diamond cubic Si in Fd-3m, Sn on Si's site next to interstitial Fe, charge +1, spin 3/2, about C2v symmetry, nucleus: Fe with 9 Si at 2.42 to 2.79 Å and 1 Sn at 2.76 Å, part of the defect and with the most spin
functional: HSE06 hybrid DFT
remark: transition-metal guests' couplings missed their lab check; the orbital term is left out, and may be large
principal ⁵⁷Fe hyperfine value (smallest in size): -10.9 MHz
principal ⁵⁷Fe hyperfine value (middle in size): -13.2 MHz
principal ⁵⁷Fe hyperfine value (largest in size): -18.9 MHz
core-polarization part of the isotropic ⁵⁷Fe hyperfine coupling: -30.0 MHz

wurtzite GaN, Fe in an interstitial position, charge +1, spin 3/2, about C3v symmetry, nucleus: Fe with 3 N at 2.11 Å and 6 Ga at 2.29 to 2.53 Å, part of the defect and with the most spin
functional: HSE06 hybrid DFT
remark: transition-metal guests' couplings missed their lab check; the orbital term is left out, and may be large
principal ⁵⁷Fe hyperfine value (smallest in size): -12.9 MHz
principal ⁵⁷Fe hyperfine value (middle in size): -17.8 MHz
principal ⁵⁷Fe hyperfine value (largest in size): -17.8 MHz
core-polarization part of the isotropic ⁵⁷Fe hyperfine coupling: -29.2 MHz

monoclinic HfO2 in P21/c, Fe substituting for Hf, charge +1, spin 5/2, about C1 symmetry, nucleus: Fe with 6 O at 1.80 to 2.21 Å, part of the defect and with the most spin
functional: HSE06 hybrid DFT
remark: transition-metal guests' couplings missed their lab check; the orbital term is left out, and may be large
principal ⁵⁷Fe hyperfine value (smallest in size): -6.45 MHz
principal ⁵⁷Fe hyperfine value (middle in size): -13.4 MHz
principal ⁵⁷Fe hyperfine value (largest in size): -13.9 MHz
core-polarization part of the isotropic ⁵⁷Fe hyperfine coupling: -25.5 MHz

beta-Si3N4, Fe in an interstitial position, charge 0, spin 1, about S6 symmetry, nucleus: Fe with 6 N at 2.47 to 2.48 Å and 6 Si at 2.77 Å, part of the defect and with the most spin
functional: HSE06 hybrid DFT
remark: transition-metal guests' couplings missed their lab check; the orbital term is left out, and may be large
principal ⁵⁷Fe hyperfine value (smallest in size): -82.7 MHz
principal ⁵⁷Fe hyperfine value (middle in size): -82.7 MHz
principal ⁵⁷Fe hyperfine value (largest in size): -86.3 MHz
core-polarization part of the isotropic ⁵⁷Fe hyperfine coupling: -39.0 MHz

rutile (TiO2), Fe substituting for Ti, charge -2, spin 2, about D2h symmetry, nucleus: Fe with 6 O at 2.04 to 2.10 Å, part of the defect and with the most spin
functional: HSE06 hybrid DFT
remark: transition-metal guests' couplings missed their lab check; the orbital term is left out, and may be large
principal ⁵⁷Fe hyperfine value (smallest in size): -11.6 MHz
principal ⁵⁷Fe hyperfine value (middle in size): -25.0 MHz
principal ⁵⁷Fe hyperfine value (largest in size): -29.7 MHz
core-polarization part of the isotropic ⁵⁷Fe hyperfine coupling: -31.5 MHz

monoclinic ZrO2 in P21/c, Fe on Zr's site, charge +2, spin 3, about C1 symmetry, nucleus: Fe with 6 O at 1.80 to 2.21 Å, part of the defect and with the most spin
functional: HSE06 hybrid DFT
remark: transition-metal guests' couplings missed their lab check; the orbital term is left out, and may be large
principal ⁵⁷Fe hyperfine value (smallest in size): -4.14 MHz
principal ⁵⁷Fe hyperfine value (middle in size): -10.6 MHz
principal ⁵⁷Fe hyperfine value (largest in size): -11.1 MHz
core-polarization part of the isotropic ⁵⁷Fe hyperfine coupling: -20.7 MHz

4H-SiC in P63mc, interstitial Fe, 4H polytype, charge -1, spin 1/2, about C1 symmetry, nucleus: Fe with 4 C at 1.98 to 2.02 Å and 6 Si at 2.19 to 2.27 Å, part of the defect and with the most spin
functional: HSE06 hybrid DFT
remark: transition-metal guests' couplings missed their lab check; the orbital term is left out, and may be large
principal ⁵⁷Fe hyperfine value (smallest in size): 10.2 MHz
principal ⁵⁷Fe hyperfine value (middle in size): -24.1 MHz
principal ⁵⁷Fe hyperfine value (largest in size): -35.6 MHz
core-polarization part of the isotropic ⁵⁷Fe hyperfine coupling: -31.8 MHz

α-Al2O3 in R-3c, Fe on Al's site, charge -1, spin 2, about C1 symmetry, nucleus: Fe with 6 O at 1.95 to 2.16 Å, part of the defect and with the most spin
functional: HSE06 hybrid DFT
remark: transition-metal guests' couplings missed their lab check; the orbital term is left out, and may be large
principal ⁵⁷Fe hyperfine value (smallest in size): -8.74 MHz
principal ⁵⁷Fe hyperfine value (middle in size): -25.4 MHz
principal ⁵⁷Fe hyperfine value (largest in size): -27.0 MHz
core-polarization part of the isotropic ⁵⁷Fe hyperfine coupling: -30.7 MHz